Relaxed structures from a DFT study of these cases, among others:
- the reaction 1/2 Br2(g) → Br(surface) on initially bare Pd(111), after adsorbing 1.3 Br per nm²
- the reaction Br(g) → Br(surface) on initially bare Pd(111), after adsorbing 1.3 Br per nm²
- the reaction HBr(g) → Br(surface) + 1/2 H2(g) on initially bare Pd(111), after adsorbing 1.3 Br per nm²
- the removal of one surface atom as Pd(g) on initially bare Pd(111), after adsorbing 1.3 Br per nm²
- the removal of one surface atom as Pd(g) on bare Pd(111)
- the reaction 1/2 Br2(g) → Br(surface) on initially bare Pd(111), after adsorbing 3.8 Br per nm²
- the reaction Br(g) → Br(surface) on initially bare Pd(111), after adsorbing 3.8 Br per nm²
- the reaction HBr(g) → Br(surface) + 1/2 H2(g) on initially bare Pd(111), after adsorbing 3.8 Br per nm²

They can include metastable forms and reference structures, such as a clean host or a free molecule. Learned potentials proposed many of the starting structures, and made any amorphous part.

The starting surface (Pd60, net moment 24.2 μB), relaxed in r2SCAN+rVV10 with the first 24 atoms held:
60
Lattice="9.5295 0 0 -4.7647 8.2528 0 0 0 28" pbc="T T F"
Pd 3.176 0 2
Pd 7.941 0 2
Pd 0.794 1.376 2
Pd 5.559 1.376 2
Pd -1.588 2.751 2
Pd 3.176 2.751 2
Pd 0.794 4.126 2
Pd 5.559 4.126 2
Pd -1.588 5.502 2
Pd 3.177 5.502 2
Pd -3.971 6.877 2
Pd 0.794 6.877 2
Pd 1.588 0 4.246
Pd 6.353 0 4.246
Pd -0.794 1.376 4.246
Pd 3.971 1.376 4.246
Pd 1.588 2.751 4.246
Pd 6.353 2.751 4.246
Pd -0.794 4.126 4.246
Pd 3.971 4.126 4.246
Pd -3.176 5.502 4.246
Pd 1.588 5.502 4.246
Pd -0.794 6.877 4.246
Pd 3.971 6.877 4.246
Pd 0 0 6.485
Pd 4.765 0 6.485
Pd 2.383 1.376 6.485
Pd 7.147 1.376 6.485
Pd 0.001 2.751 6.484
Pd 4.765 2.751 6.484
Pd -2.382 4.127 6.484
Pd 2.383 4.127 6.484
Pd 0.001 5.502 6.484
Pd 4.765 5.502 6.484
Pd -2.382 6.878 6.485
Pd 2.382 6.878 6.484
Pd 3.176 0.001 8.723
Pd 7.941 0.001 8.723
Pd 0.794 1.376 8.723
Pd 5.559 1.376 8.723
Pd -1.588 2.752 8.723
Pd 3.177 2.752 8.722
Pd 0.795 4.127 8.722
Pd 5.56 4.127 8.722
Pd -1.587 5.503 8.722
Pd 3.177 5.503 8.722
Pd -3.971 6.878 8.722
Pd 0.794 6.878 8.723
Pd 1.587 0 10.979
Pd 6.352 -0.001 10.98
Pd 3.97 1.376 10.98
Pd 8.734 1.376 10.979
Pd 1.588 2.751 10.98
Pd 6.352 2.751 10.979
Pd -0.795 4.126 10.979
Pd 3.97 4.127 10.979
Pd -3.177 5.502 10.978
Pd 1.587 5.501 10.98
Pd -0.795 6.877 10.979
Pd 3.97 6.878 10.979

The surface at one coverage (BrPd60, net moment 23.9 μB), relaxed in r2SCAN+rVV10 with the first 24 atoms held:
61
Lattice="9.5295 0 0 -4.7647 8.2528 0 0 0 28" pbc="T T F"
Pd 3.176 0 2
Pd 7.941 0 2
Pd 0.794 1.376 2
Pd 5.559 1.376 2
Pd -1.588 2.751 2
Pd 3.176 2.751 2
Pd 0.794 4.126 2
Pd 5.559 4.126 2
Pd -1.588 5.502 2
Pd 3.177 5.502 2
Pd -3.971 6.877 2
Pd 0.794 6.877 2
Pd 1.588 0 4.246
Pd 6.353 0 4.246
Pd -0.794 1.376 4.246
Pd 3.971 1.376 4.246
Pd 1.588 2.751 4.246
Pd 6.353 2.751 4.246
Pd -0.794 4.126 4.246
Pd 3.971 4.126 4.246
Pd -3.176 5.502 4.246
Pd 1.588 5.502 4.246
Pd -0.794 6.877 4.246
Pd 3.971 6.877 4.246
Pd 0 0 6.485
Pd 4.765 0 6.486
Pd 2.382 1.379 6.488
Pd 7.15 1.374 6.488
Pd 0 2.751 6.483
Pd 4.762 2.753 6.488
Pd -2.382 4.127 6.485
Pd 2.383 4.126 6.485
Pd -0.002 5.5 6.488
Pd 4.765 5.502 6.483
Pd -2.382 6.875 6.488
Pd 2.385 6.879 6.488
Pd 3.178 0.001 8.726
Pd 7.927 0 8.748
Pd 0.79 1.374 8.72
Pd 5.559 1.375 8.726
Pd 3.184 2.739 8.748
Pd -1.587 2.757 8.72
Pd 0.798 4.124 8.72
Pd 5.563 4.13 8.72
Pd -1.581 5.515 8.748
Pd 3.178 5.497 8.72
Pd 0.794 6.879 8.726
Pd 5.554 6.88 8.72
Pd 1.575 0.001 10.972
Pd 6.418 0.001 10.997
Pd -0.774 1.383 10.978
Pd 3.939 1.432 10.997
Pd 1.573 2.766 10.978
Pd 6.361 2.764 10.972
Pd -0.797 4.107 10.978
Pd 3.967 4.148 10.978
Pd 1.596 5.491 10.972
Pd 6.337 5.489 10.978
Pd -0.826 6.823 10.997
Pd 3.991 6.871 10.978
Br 4.766 0.002 12.94

The surface at one coverage (Br3Pd60, net moment 24.1 μB), relaxed in r2SCAN+rVV10 with the first 24 atoms held:
63
Lattice="9.5295 0 0 -4.7647 8.2528 0 0 0 28" pbc="T T F"
Pd 3.176 0 2
Pd 7.941 0 2
Pd 0.794 1.376 2
Pd 5.559 1.376 2
Pd -1.588 2.751 2
Pd 3.176 2.751 2
Pd 0.794 4.126 2
Pd 5.559 4.126 2
Pd -1.588 5.502 2
Pd 3.177 5.502 2
Pd -3.971 6.877 2
Pd 0.794 6.877 2
Pd 1.588 0 4.246
Pd 6.353 0 4.246
Pd -0.794 1.376 4.246
Pd 3.971 1.376 4.246
Pd 1.588 2.751 4.246
Pd 6.353 2.751 4.246
Pd -0.794 4.126 4.246
Pd 3.971 4.126 4.246
Pd -3.176 5.502 4.246
Pd 1.588 5.502 4.246
Pd -0.794 6.877 4.246
Pd 3.971 6.877 4.246
Pd 0.002 0.004 6.488
Pd 2.377 1.375 6.488
Pd 7.147 1.375 6.484
Pd 0.002 2.746 6.488
Pd 4.767 2.755 6.488
Pd 2.382 4.126 6.484
Pd 7.142 4.126 6.488
Pd 0.002 5.506 6.488
Pd 4.767 5.497 6.488
Pd -2.383 6.877 6.484
Pd 2.377 6.877 6.488
Pd 0.002 8.248 6.488
Pd 7.94 0.001 8.716
Pd 5.561 1.375 8.716
Pd 7.94 2.749 8.716
Pd 3.175 2.752 8.716
Pd 0.796 4.126 8.716
Pd -1.59 5.503 8.716
Pd 3.175 5.5 8.716
Pd -3.969 6.877 8.716
Pd -1.589 8.251 8.716
Pd 0.794 1.375 8.789
Pd 5.559 4.126 8.789
Pd 0.794 6.877 8.789
Pd 1.574 0.025 10.995
Pd -0.765 1.376 10.995
Pd 3.971 1.376 10.955
Pd 1.574 2.726 10.995
Pd 6.339 2.776 10.995
Pd -0.794 4.127 10.955
Pd 3.999 4.127 10.995
Pd 1.574 5.527 10.995
Pd 6.339 5.477 10.995
Pd -0.765 6.878 10.995
Pd 3.971 6.878 10.955
Pd 1.574 8.228 10.995
Br 7.148 1.376 12.978
Br 2.383 4.127 12.978
Br -2.382 6.878 12.978

The surface at one coverage (Br4Pd60, net moment 24 μB), relaxed in r2SCAN+rVV10 with the first 24 atoms held:
64
Lattice="9.5295 0 0 -4.7647 8.2528 0 0 0 28" pbc="T T F"
Pd 3.176 0 2
Pd 7.941 0 2
Pd 0.794 1.376 2
Pd 5.559 1.376 2
Pd -1.588 2.751 2
Pd 3.176 2.751 2
Pd 0.794 4.126 2
Pd 5.559 4.126 2
Pd -1.588 5.502 2
Pd 3.177 5.502 2
Pd -3.971 6.877 2
Pd 0.794 6.877 2
Pd 1.588 0 4.246
Pd 6.353 0 4.246
Pd -0.794 1.376 4.246
Pd 3.971 1.376 4.246
Pd 1.588 2.751 4.246
Pd 6.353 2.751 4.246
Pd -0.794 4.126 4.246
Pd 3.971 4.126 4.246
Pd -3.176 5.502 4.246
Pd 1.588 5.502 4.246
Pd -0.794 6.877 4.246
Pd 3.971 6.877 4.246
Pd 0 -0.001 6.488
Pd 4.764 -0.001 6.488
Pd 2.382 1.375 6.487
Pd 7.147 1.375 6.487
Pd 0 2.75 6.488
Pd 4.764 2.75 6.488
Pd -2.383 4.126 6.488
Pd 2.382 4.126 6.488
Pd 0 5.501 6.487
Pd 4.764 5.501 6.487
Pd -2.383 6.877 6.488
Pd 2.382 6.877 6.488
Pd 0.784 1.374 8.736
Pd 5.549 1.374 8.736
Pd -1.584 2.758 8.736
Pd 3.181 2.758 8.736
Pd 0.798 4.117 8.736
Pd 5.563 4.117 8.736
Pd -1.598 5.501 8.736
Pd 3.167 5.501 8.736
Pd -3.966 6.884 8.736
Pd 0.798 6.884 8.736
Pd -1.584 8.244 8.736
Pd 3.181 8.244 8.736
Pd -0.761 1.375 10.983
Pd 4.004 1.375 10.983
Pd 1.571 2.779 10.983
Pd 6.336 2.779 10.983
Pd -0.811 4.097 10.983
Pd 3.954 4.097 10.983
Pd -3.143 5.501 10.983
Pd 1.621 5.501 10.983
Pd -0.811 6.906 10.983
Pd 3.954 6.906 10.983
Pd -3.193 8.224 10.983
Pd 1.572 8.224 10.983
Br 2.383 1.376 12.976
Br 7.148 1.376 12.976
Br 0.001 5.503 12.976
Br 4.766 5.503 12.976

The surface at one coverage (Br6Pd60, net moment 23.6 μB), relaxed in r2SCAN+rVV10 with the first 24 atoms held:
66
Lattice="9.5295 0 0 -4.7647 8.2528 0 0 0 28" pbc="T T F"
Pd 3.176 0 2
Pd 7.941 0 2
Pd 0.794 1.376 2
Pd 5.559 1.376 2
Pd -1.588 2.751 2
Pd 3.176 2.751 2
Pd 0.794 4.126 2
Pd 5.559 4.126 2
Pd -1.588 5.502 2
Pd 3.177 5.502 2
Pd -3.971 6.877 2
Pd 0.794 6.877 2
Pd 1.588 0 4.246
Pd 6.353 0 4.246
Pd -0.794 1.376 4.246
Pd 3.971 1.376 4.246
Pd 1.588 2.751 4.246
Pd 6.353 2.751 4.246
Pd -0.794 4.126 4.246
Pd 3.971 4.126 4.246
Pd -3.176 5.502 4.246
Pd 1.588 5.502 4.246
Pd -0.794 6.877 4.246
Pd 3.971 6.877 4.246
Pd 0.001 0.011 6.506
Pd 4.763 0.002 6.477
Pd 2.381 1.374 6.488
Pd 7.154 1.385 6.498
Pd 0.006 2.747 6.515
Pd 4.77 2.755 6.478
Pd -2.381 4.13 6.485
Pd 2.375 4.122 6.48
Pd -0.001 5.496 6.489
Pd 4.765 5.506 6.472
Pd -2.384 6.875 6.489
Pd 2.38 6.884 6.471
Pd 5.562 1.386 8.721
Pd 3.169 2.728 8.71
Pd 5.575 4.129 8.723
Pd -1.576 5.483 8.744
Pd 3.168 5.508 8.675
Pd 0.793 6.886 8.71
Pd 5.543 6.876 8.729
Pd -1.612 8.23 8.72
Pd 7.938 0.028 8.754
Pd 0.785 1.373 8.812
Pd 7.945 2.73 8.764
Pd 0.802 4.119 8.764
Pd 3.951 1.369 10.922
Pd 3.947 4.1 10.874
Pd 3.96 6.871 10.92
Pd 6.401 0.032 10.954
Pd 6.336 2.747 11.037
Pd -0.819 4.048 10.995
Pd 1.575 5.502 10.98
Pd 6.332 5.476 10.976
Pd -0.822 6.783 10.95
Pd 1.652 2.758 11.075
Pd -3.238 8.237 11.056
Br -0.411 1.686 12.067
Br -0.101 8.221 12.914
Br 2.84 6.607 13.222
Br -3.174 6.595 13.319
Br 2.742 3.184 13.436
Pd 4.568 4.869 13.423
Br 6.292 3.119 13.555

The surface at one coverage (Br9Pd60, net moment 22.9 μB), relaxed in r2SCAN+rVV10 with the first 24 atoms held:
69
Lattice="9.5295 0 0 -4.7647 8.2528 0 0 0 28" pbc="T T F"
Pd 3.176 0 2
Pd 7.941 0 2
Pd 0.794 1.376 2
Pd 5.559 1.376 2
Pd -1.588 2.751 2
Pd 3.176 2.751 2
Pd 0.794 4.126 2
Pd 5.559 4.126 2
Pd -1.588 5.502 2
Pd 3.177 5.502 2
Pd -3.971 6.877 2
Pd 0.794 6.877 2
Pd 1.588 0 4.246
Pd 6.353 0 4.246
Pd -0.794 1.376 4.246
Pd 3.971 1.376 4.246
Pd 1.588 2.751 4.246
Pd 6.353 2.751 4.246
Pd -0.794 4.126 4.246
Pd 3.971 4.126 4.246
Pd -3.176 5.502 4.246
Pd 1.588 5.502 4.246
Pd -0.794 6.877 4.246
Pd 3.971 6.877 4.246
Pd -0.001 -0.001 6.493
Pd 2.384 1.365 6.489
Pd 7.155 1.378 6.475
Pd 4.764 2.74 6.482
Pd 0.001 2.758 6.472
Pd -2.388 4.138 6.479
Pd 2.384 4.122 6.476
Pd 0.001 5.513 6.482
Pd 4.766 5.501 6.492
Pd -2.386 6.878 6.513
Pd 2.388 6.883 6.483
Pd -0.001 8.246 6.487
Pd 7.956 0.011 8.747
Pd 0.8 1.372 8.727
Pd 5.572 1.357 8.708
Pd -1.591 2.763 8.696
Pd 3.19 2.75 8.728
Pd 0.778 4.126 8.706
Pd 5.556 4.147 8.738
Pd 3.181 5.516 8.713
Pd 0.798 6.864 8.743
Pd -1.615 5.508 8.757
Pd -3.97 6.877 8.784
Pd -1.579 8.249 8.769
Pd 1.548 2.701 10.923
Pd 6.347 2.68 10.93
Pd 1.57 5.516 10.935
Pd 4.018 1.367 11.028
Pd 8.696 1.398 11.006
Pd -0.865 4.17 10.984
Pd 4.053 4.173 10.961
Pd -0.794 6.865 11.031
Pd 4.021 6.922 11.024
Pd 1.602 8.233 10.997
Br 1.688 0.077 11.465
Br 6.254 4.889 12.099
Br 2.359 4.084 12.879
Br 4.915 1.497 13.427
Br -0.912 2.397 13.382
Br 3.302 7.266 13.432
Br -0.329 6.35 13.465
Pd 0.217 0.476 14.399
Pd -1.496 8.247 14.435
Br -3.294 6.82 15.334
Br 1.982 1.831 15.468

The surface at one coverage (Br12Pd60, net moment 21.7 μB), relaxed in r2SCAN+rVV10 with the first 24 atoms held:
72
Lattice="9.5295 0 0 -4.7647 8.2528 0 0 0 28" pbc="T T F"
Pd 3.176 0 2
Pd 7.941 0 2
Pd 0.794 1.376 2
Pd 5.559 1.376 2
Pd -1.588 2.751 2
Pd 3.176 2.751 2
Pd 0.794 4.126 2
Pd 5.559 4.126 2
Pd -1.588 5.502 2
Pd 3.177 5.502 2
Pd -3.971 6.877 2
Pd 0.794 6.877 2
Pd 1.588 0 4.246
Pd 6.353 0 4.246
Pd -0.794 1.376 4.246
Pd 3.971 1.376 4.246
Pd 1.588 2.751 4.246
Pd 6.353 2.751 4.246
Pd -0.794 4.126 4.246
Pd 3.971 4.126 4.246
Pd -3.176 5.502 4.246
Pd 1.588 5.502 4.246
Pd -0.794 6.877 4.246
Pd 3.971 6.877 4.246
Pd -0.003 0.004 6.486
Pd 2.375 1.386 6.479
Pd 7.144 1.361 6.482
Pd -0.004 2.751 6.479
Pd 4.764 2.756 6.467
Pd -2.382 4.124 6.478
Pd 2.384 4.139 6.478
Pd -0.004 5.505 6.503
Pd 4.762 5.513 6.485
Pd -2.389 6.881 6.483
Pd 2.362 6.866 6.53
Pd -0.006 8.244 6.484
Pd 0.787 1.403 8.742
Pd 5.577 1.371 8.702
Pd 3.176 2.749 8.706
Pd -1.574 2.766 8.719
Pd 5.565 4.141 8.712
Pd 0.784 4.157 8.728
Pd -1.584 5.503 8.739
Pd 5.556 6.879 8.729
Pd 3.159 8.231 8.743
Pd -1.584 8.251 8.713
Pd 3.154 5.485 8.782
Pd 0.795 6.878 8.847
Pd 3.982 1.274 10.915
Pd 6.455 2.733 10.885
Pd 1.54 2.85 10.924
Pd 4.058 4.129 10.93
Pd -3.149 8.244 10.943
Pd 8.704 1.263 10.97
Pd -3.02 5.559 10.972
Pd 4.017 6.855 10.966
Br 0.114 7.162 11.246
Br -0.89 3.683 11.845
Br 2.306 4.625 12.694
Br 5.097 2.358 12.951
Br 3.119 8.151 13.057
Br 1.719 1.012 13.389
Br 6.05 5.768 13.414
Pd -1.899 7.314 14.433
Pd 2.016 3.2 14.709
Pd -0.223 0.716 14.9
Br -0.62 5.399 15.294
Br 4.346 0.458 15.806
Pd 1.221 6.912 15.867
Br 2.813 5.08 16.091
Br 7.633 0.285 16.615
Br 1.142 1.876 16.604

The surface at one coverage (Br12Pd60, net moment 19.4 μB), relaxed in r2SCAN+rVV10 with the first 24 atoms held:
72
Lattice="9.5295 0 0 -4.7647 8.2528 0 0 0 28" pbc="T T F"
Pd 3.176 0 2
Pd 7.941 0 2
Pd 0.794 1.376 2
Pd 5.559 1.376 2
Pd -1.588 2.751 2
Pd 3.176 2.751 2
Pd 0.794 4.126 2
Pd 5.559 4.126 2
Pd -1.588 5.502 2
Pd 3.177 5.502 2
Pd -3.971 6.877 2
Pd 0.794 6.877 2
Pd 1.588 0 4.246
Pd 6.353 0 4.246
Pd -0.794 1.376 4.246
Pd 3.971 1.376 4.246
Pd 1.588 2.751 4.246
Pd 6.353 2.751 4.246
Pd -0.794 4.126 4.246
Pd 3.971 4.126 4.246
Pd -3.176 5.502 4.246
Pd 1.588 5.502 4.246
Pd -0.794 6.877 4.246
Pd 3.971 6.877 4.246
Pd 4.756 0.004 6.465
Pd 2.385 1.386 6.498
Pd 7.152 1.366 6.454
Pd 0.003 2.748 6.5
Pd 4.749 2.762 6.485
Pd 2.373 4.128 6.547
Pd 7.14 4.12 6.468
Pd -0.001 5.488 6.481
Pd 4.759 5.497 6.508
Pd -2.395 6.873 6.478
Pd 2.385 6.872 6.465
Pd -4.76 8.243 6.486
Pd 3.178 0.016 8.713
Pd 7.954 0.016 8.713
Pd 0.819 1.369 8.736
Pd 5.519 1.379 8.666
Pd -1.567 2.757 8.697
Pd 5.54 4.181 8.738
Pd -1.557 5.5 8.713
Pd 0.816 6.893 8.668
Pd 3.165 2.76 8.84
Pd 0.802 4.12 8.827
Pd 3.174 5.548 8.768
Pd -3.939 6.887 8.775
Br 6.343 2.822 10.827
Pd -0.743 6.939 10.838
Pd 6.384 0.198 10.927
Pd -0.619 1.412 10.967
Pd -3.001 5.561 11.048
Pd 4.067 7.025 11.016
Pd 1.684 0.006 11.067
Pd 4.028 4.407 11.122
Pd 1.692 5.802 11.075
Br 0.201 3.784 11.277
Br 3.039 2.115 11.438
Pd 4.315 0.417 12.704
Br 8.143 0.998 13.325
Br -2.23 4.834 13.433
Br 0.87 6.738 13.404
Br 3.945 5.223 13.503
Br -3.03 8.052 13.704
Br 5.026 2.05 14.48
Pd -0.166 4.944 14.721
Pd 0.448 1.508 14.851
Pd 3.182 3.505 15.103
Br -1.004 3.079 16.071
Br 1.762 5.171 16.216
Br 2.241 1.755 16.525
